{"formula": "hydroxylated monoclinic HfO2(-111), with 2.3 terminal OH, 2.3 bridging OH and 2.3 H2O per nm²", "case": "surface Hf atom (bonded to 6 O, and to 2 F of the adsorbate; 1.6 Å below the adsorbate-free surface's top heavy atom) beside reacted F2 (split into 2 × F (on Hf)), coverage 0.76 per nm²", "xc": "r2SCAN on r2SCAN+rVV10 geometries", "remark": "other products may be lower", "ground-state Bader charge of Hf [e]": 2.69, "Bader charge on core-ionised Hf, counting the hole's positive charge [e]": 2.86}